| Formula | System | Functional | Remark | Result |
|---|---|---|---|---|
| amorphous In-Ga-Zn-O (In:Ga:Zn = 2:1:1) | Ga atom (bonded to 5 O; 2.54 Å from the defect) at interstitial H (charge -1; as a hydroxyl; nearest metals In at 2.4 Å, Ga at 2.5 Å, In at 2.8 Å, In at 2.8 Å and In at 3.2 Å) | DFT-r2SCAN | such values missed their lab check; a learned potential made the glass; it may ionize in a larger cell; metals trap two of the electrons, and in HSE06 such forms are almost never as stable as charge +1; includes a lasting rearrangement of the glass | quadrupole coupling C_Q of ⁷¹Ga -22.0 MHz; field-gradient asymmetry η 0.44 |
| amorphous In-Ga-Zn oxide (In:Ga:Zn = 3:2:1) | Ga atom (bonded to 4 O; 3.77 Å from the defect) at an O vacancy holding one H (charge +1; as H on metal; the missing O was bonded to 1 In, 1 Ga and 1 Zn; nearest metals Ga at 1.8 Å, Zn at 1.9 Å, In at 2.3 Å, Ga at 3.2 Å and Ga at 3.5 Å) | DFT-r2SCAN | such values missed their lab check; a learned potential made the glass | quadrupole coupling C_Q of ⁷¹Ga -18.2 MHz; field-gradient asymmetry η 0.32 |
| amorphous indium-gallium oxide (3:1 In:Ga) | Ga atom (with a share of the trapped electrons; neighbours O at 1.85, 1.90 and 1.92 Å; nearest metal Ga at 3.06 Å; 1.7 Å from the defect) at an O vacancy (charge 0; the missing O was bonded to 2 In and 2 Ga; nearest metals Ga at 1.7 Å, In at 2.3 Å, Ga at 2.4 Å, In at 2.5 Å and Ga at 3.5 Å) | HSE06 on r2SCAN geometries | such values missed their lab check; a learned potential made the glass; the structure isn't a minimum in HSE06; it may ionize in a larger cell | quadrupole coupling C_Q of ⁷¹Ga 11.1 MHz; field-gradient asymmetry η 0.30 |
| am-Ga2O3 | Ga atom (bonded to 4 O; 2.53 Å from the defect) at an O vacancy (charge +2; the missing O was bonded to 2 Ga; nearest metals Ga at 2.5 Å, Ga at 2.9 Å, Ga at 3.2 Å, Ga at 3.4 Å and Ga at 3.6 Å) | HSE06 on r2SCAN geometries | such values missed their lab check; a learned potential made the glass; includes a lasting rearrangement of the glass | quadrupole coupling C_Q of ⁷¹Ga 12.8 MHz |
| amorphous In-Ga-Zn-O (In:Ga:Zn = 1:2:1) | Ga atom (bonded to 5 O; to 4 O without the defect; 2.51 Å from the defect) at interstitial H (charge +1; as a hydroxyl; nearest metals Ga at 2.5 Å, Ga at 2.5 Å, Zn at 2.9 Å, In at 3.0 Å and In at 3.9 Å) | HSE06 on r2SCAN geometries | such values missed their lab check; a learned potential made the glass; the sign means little, as η is near 1 | quadrupole coupling C_Q of ⁷¹Ga 21.2 MHz |
| amorphous In-Ga-Zn-O (In:Ga:Zn = 4:1:1) | Ga atom (bonded to 5 O; 3.88 Å from the defect) at interstitial H (charge -1; as a hydroxyl; nearest metals Zn at 2.4 Å, In at 2.6 Å, In at 2.7 Å, In at 3.0 Å and In at 3.3 Å) | LAK on r2SCAN geometries | such values missed their lab check; a learned potential made the glass; metals trap two of the electrons, and in HSE06 such forms are almost never as stable as charge +1; includes a lasting rearrangement of the glass; the sign means little, as η is near 1 | quadrupole coupling C_Q of ⁷¹Ga 17.0 MHz |
| amorphous In-Ga-Zn-O (In:Ga:Zn = 1:3:2) | Ga atom (bonded to 4 O; 1.61 Å from the defect) at an O vacancy (charge 0; the missing O was bonded to 3 Ga; nearest metals Ga at 1.6 Å, Ga at 2.5 Å, Zn at 2.6 Å, Ga at 2.6 Å and Ga at 3.3 Å) | DFT-r2SCAN | such values missed their lab check; a learned potential made the glass | quadrupole coupling C_Q of ⁷¹Ga 43.8 MHz; field-gradient asymmetry η 0.32 |
| amorphous gallium-zinc oxide (5:1 Ga:Zn) | Ga atom (bonded to 4 O; 2.48 Å from the defect) at interstitial H (charge +1; as a hydroxyl; nearest metals Ga at 2.3 Å, Ga at 2.5 Å, Zn at 2.6 Å, Ga at 2.6 Å and Zn at 3.1 Å) | DFT-r2SCAN | such values missed their lab check; a learned potential made the glass | quadrupole coupling C_Q of ⁷¹Ga -11.1 MHz; field-gradient asymmetry η 0.58 |